First-principles data

CoAl(110)–baddeleyite-type HfO2(111) interface
functional: r²SCAN+rVV10
remark: this method failed a lab check: a work of adhesion's change between two substrates
work of separation: 1.40 J/m²
work of adhesion (at most twice the metal's surface energy): 1.40 J/m²
contact angle: 118 degrees

Cu2O(110) [Pn-3m]/PbBrF(001) [P4/nmm] heterointerface
functional: r²SCAN+rVV10 with HSE06 band edges
valence offset (film less substrate): 2.79 eV
conduction offset (film less substrate): 1.48 eV

amorphous Hf0.9Be0.1O1.9 on GaN
functional: dielectric-dependent PBE0
remark: a learned potential made the glass
calculated insulator gap: 6.09 eV

GaAs1−xSbx (x = 0.75)–GaSb heterointerface on a (001) GaAs0.25Sb0.75 substrate
functional: HSE06+SOC
electron barrier from the first layer into the second: 0.310 eV
hole barrier from the first layer into the second: -0.201 eV
calculated first layer's gap: 0.570 eV
calculated second layer's gap: 0.679 eV

In(101) [I4/mmm] on a HfB2(10-11) [P6/mmm] substrate
functional: r²SCAN+rVV10
work of separation: 1.93 J/m²
shortest distance across: 2.34 Å
contact potential: -0.386 eV

Fm-3m Cu(100) on Pm-3m CsHgF3(100)
functional: r²SCAN+rVV10
remark: this method failed a lab check: work of separation
work of separation: 1.91 J/m²

β-(AlxIn1−x)2O3 (x = 0.75)–β-Ga2O3 heterointerface on a (010) β-Ga2O3 substrate
functional: a dielectric-dependent hybrid+SOC
remark: this method failed a lab check: barrier for holes
hole barrier from the first layer into the second: -0.225 eV

TiSe(10-10) [P6_3/mmc] on a Ba4Sb2O(001) [I4/mmm] substrate
functional: r²SCAN+rVV10
remark: this method failed a lab check: work of separation
work of separation: 0.396 J/m²